DFT results

BaLuLiTe₃ in P2₁/m was studied in HSE, where its average of the 6 shortest interatomic distances from the Lu site equals 3.055 Å.
Within HSE06+D3, LuAlCl₆ in C2 is found to have an average of the 6 shortest interatomic distances from the Lu site of 2.594 Å.